DFT results

compound & space group & functional & remark & E$_{form}$ [eV atom⁻¹] \\
\hline
Sn4SiGe3 & Pmm2 & HSE06 & doubtful: it includes the strain energy of another functional's geometry & 0.11 \\
C10H2F4O2Te & P-1 & rVV10 & - & -0.43 \\